Q: What does RPBE ΔSCF on r2SCAN+rVV10 geometries give for a C atom (bonded to O and 2 C, and to Mo of the surface) of intact adsorbed hexafluoroacetylacetone (enol) on Mo(110), with half a layer of O in threefold hollows (2×1) (coverage 0.89 per nm²) (remark: not checked against measurements; at best metastable, as a reacted form is lower)?
A: The core-level C 1s binding-energy shift (relative to C bonded to O and 2 C in gaseous Hhfac, 1.31, 1.36 and 1.52 Å from its heavy neighbours, after adding the adsorbate-free surface's work function) is -3.37 eV.

Q: What does PBEsol ΔSCF on r2SCAN+rVV10 geometries give for a C atom (in C6H18N3Si; bonded to 3 H and N; C-N 1.48 Å; one of 5 alike) of reacted SiH(NMe2)3 (split into C6H18N3Si (on Ir) and H (on Ir)) on Ir(111) (clean surface) (coverage 0.98 × 10¹⁴ cm⁻²) (remark: not checked against measurements; other products may be lower)?
A: The core-level C 1s binding-energy shift (relative to C bonded to 3 H and N in gaseous SiH(NMe2)3, after adding the adsorbate-free surface's work function) is -0.15 eV.

Q: What does r2SCAN ΔSCF on r2SCAN+rVV10 geometries give for a C atom (in CH3; bonded to 3 H, and to Si of the surface) of reacted InMe3 (split into C2H6ClIn (with Cl from the slab, with no bond to the surface) and CH3 (on Si)) on Si(100)-(2×1), with one Cl on each dimer atom (coverage 0.85 per nm²) (remark: not checked against measurements; other products may be lower)?
A: The core-level C 1s binding-energy shift (relative to C bonded to 3 H and In in gaseous InMe3) is 0.07 eV, the initial-state part of the C 1s shift (relative to C bonded to 3 H and In in gaseous InMe3) is 1.72 eV and the final-state (screening) part of the C 1s shift (relative to C bonded to 3 H and In in gaseous InMe3) is -1.65 eV.

Q: What does PBEsol ΔSCF on r2SCAN+rVV10 geometries give for a C atom (in a molecule with no bond to the surface; bonded to 2 O and C) of intact adsorbed EtCOOH on (101) surface of α-cristobalite SiO$_2$ with a single-silanol density of 4.9 nm⁻² (coverage 0.61 × 10¹⁴ cm⁻²) (remark: not checked against measurements)?
A: The core-level C 1s binding-energy shift (relative to C bonded to 2 O and C in gaseous EtCOOH) is -0.15 eV.

Q: What does r2SCAN ΔSCF on r2SCAN+rVV10 geometries give for a C atom (in C8H8O2Ru; bonded to H, 2 C and Ru; one of 4 alike) of reacted tricarbonyl(1,3-cyclohexadiene)ruthenium (split into C8H8O2Ru (on Ru) and CO (on Ru)) on Ru(0001) (clean surface) (coverage 0.99 × 10¹⁴ cm⁻²) (remark: not checked against measurements; other products may be lower; a charge-transfer final state, so the main line may lie higher)?
A: The core-level C 1s binding-energy shift (relative to C bonded to H, 2 C and Ru in gaseous Ru(chd)(CO)3, 1.43, 1.51 and 2.22 Å from its heavy neighbours, after adding the adsorbate-free surface's work function) is -1.10 eV and the final-state (screening) part of the C 1s shift (relative to C bonded to H, 2 C and Ru in gaseous Ru(chd)(CO)3, 1.43, 1.51 and 2.22 Å from its heavy neighbours, after adding the adsorbate-free surface's work function) is -1.97 eV.

Q: What does PBEsol ΔSCF on r2SCAN+rVV10 geometries give for a C atom (bonded to 3 H and C) of intact adsorbed MeCHO on hydroxylated m-HfO$_2$($\bar{1}$11) slab with 2.3 singly coordinated and 2.3 bridge-bonded OH groups per nm² of surface (coverage 0.76 × 10¹⁴ cm⁻²) (remark: not checked against measurements; a bond of the surface opens)?
A: The core-level C 1s binding-energy shift (relative to C bonded to 3 H and C in gaseous MeCHO) is -1.90 eV.

Task: estimate the HSE06 ΔSCF on r2SCAN geometries result for $\mathrm{O_{C}}$-$\mathrm{V_{C}}$ in 4H-carborundum (4H polytype, charge 0, on the C site with 4 Si at 1.89 Å and the C site with 4 Si at 1.88 to 1.90 Å, atom: C with 4 Si at 1.85 to 1.92 Å, 3.0 Å from the defect) (remark: such values missed their lab check).
Answer: core-level C 1s binding-energy shift (relative to the same site in the perfect crystal) 0.30 eV and core-level C 1s binding-energy shift (relative to the mean over C's sites in the perfect crystal) 0.27 eV

Q: What does HSE06 ΔSCF on r2SCAN geometries give for $\mathrm{Al_{C}}$-$\mathrm{N_{C}}$ in diamond (carbon) (charge 0, atom: C with 3 C at 1.50 to 1.51 Å and 1 Al at 1.76 Å, 1.8 Å from the defect) (remark: such values missed their lab check)?
A: The core-level C 1s binding-energy shift (relative to the perfect crystal) is -2.28 eV.

Q: What does r2SCAN ΔSCF on HSE06 geometries give for an added C atom (bonded to 2 C at 1.38 to 1.45 Å and 1 Si at 1.86 Å; 2.4 Å into the 4H-SiC from the interface at the C face (000-1) of 4H-SiC) at interstitial C (charge 0; 2.4 Å into the 4H-SiC from the interface at the C face (000-1) of 4H-SiC) in a stack of 4H-SiC/SiO$_2$ heterostructure formed on the polar faces (remark: atoms' shifts narrowly missed their lab check; one small model of the interface)?
A: The core-level C 1s binding-energy shift (relative to the mean line inside the 4H-SiC without the defect) is 1.09 eV.

Q: What does r2SCAN ΔSCF on r2SCAN+rVV10 geometries give for a C atom (bonded to 3 H and N; one of 4 alike) of intact adsorbed Hf(NEtMe)4 on bare CoSi2(111), ending in a Si-Co-Si trilayer (coverage 0.91 per nm²) (remark: not checked against measurements)?
A: The core-level C 1s binding-energy shift (relative to C bonded to 3 H and N in gaseous Hf(NEtMe)4, after adding the adsorbate-free surface's work function) is -0.08 eV, the initial-state part of the C 1s shift (relative to C bonded to 3 H and N in gaseous Hf(NEtMe)4, after adding the adsorbate-free surface's work function) is 1.94 eV and the final-state (screening) part of the C 1s shift (relative to C bonded to 3 H and N in gaseous Hf(NEtMe)4, after adding the adsorbate-free surface's work function) is -2.02 eV.

Task: estimate the PBEsol ΔSCF on r2SCAN+rVV10 geometries result for a C atom (bonded to 3 H and In, and to Al of the surface) of intact adsorbed InMe3 on F-terminated amorphous Al$_2$O$_3$ (7.2 F nm⁻²) (coverage 0.90 × 10¹⁴ cm⁻²) (remark: not checked against measurements; one small patch, and a learned potential made the glass; the surface is metastable, as it has a lower form; at best metastable, as a reacted form is lower; a bond of the surface opens).
Answer: core-level C 1s binding-energy shift (relative to C bonded to 3 H and In in gaseous InMe3) 0.98 eV

Q: What does PBEsol ΔSCF on r2SCAN+rVV10 geometries give for a C atom (bonded to 2 H, C and Ga, and to Ti of the surface; one of 2 alike) of intact adsorbed GaEt3 on pristine TiN (100) facet (coverage 0.86 × 10¹⁴ cm⁻²) (remark: not checked against measurements; the hole is probably overscreened in this small cell)?
A: The core-level C 1s binding-energy shift (relative to C bonded to 2 H, C and Ga in gaseous GaEt3, after adding the adsorbate-free surface's work function) is -2.06 eV.

Task: estimate the HSE06 ΔSCF on r2SCAN+rVV10 geometries result for a C atom (bonded to 3 H and N; one of 4 alike) of intact adsorbed Hf(NEtMe)4 on clean monoclinic ZrO$_2$($\bar{1}$11) surface (coverage 0.75 × 10¹⁴ cm⁻²) (remark: not checked against measurements).
Answer: core-level C 1s binding-energy shift (relative to C bonded to 3 H and N in gaseous Hf(NEtMe)4) -0.79 eV

Task: estimate the r2SCAN ΔSCF on r2SCAN+rVV10 geometries result for a C atom (in C2H6AlCl; bonded to 3 H and Al, and to Ti of the surface; one of 2 alike) of reacted AlMe2Cl (inserted into a surface bond) on clean C54 TiSi$_2$(001) surface (coverage 0.64 × 10¹⁴ cm⁻²) (remark: not checked against measurements; the thin slab distorts; the surface is metastable, as it has a lower form; other products may be lower).
Answer: core-level C 1s binding-energy shift (relative to C bonded to 3 H and Al in gaseous AlMe2Cl, after adding the adsorbate-free surface's work function) -2.13 eV, initial-state part of the C 1s shift (relative to C bonded to 3 H and Al in gaseous AlMe2Cl, after adding the adsorbate-free surface's work function) 0.51 eV and final-state (screening) part of the C 1s shift (relative to C bonded to 3 H and Al in gaseous AlMe2Cl, after adding the adsorbate-free surface's work function) -2.64 eV